First-principles data

compound	space group	system	functional	longest center-to-vertex distance in the Sb coordination polyhedron [Å]	average transverse strain [%]
monoclinic In5GaAs2Sb4	Pm	+1% uniaxial deformation along [010]	r2SCAN	3.119	-0.355